DFT results

crystal; case; theory; remark; segregation energy from bulk Si [eV]; ΔV_dopant (electron energy, SiO2 − Si) [eV]
S in place of Si at the interface of SiO2 on Si(110), graded model; 0.8×10¹⁴ per cm²; r²SCAN; "another sort of site lies lower; a nearly equal site gives another shift; an idealized interface; this method failed its lab check"; -1.15; -0.18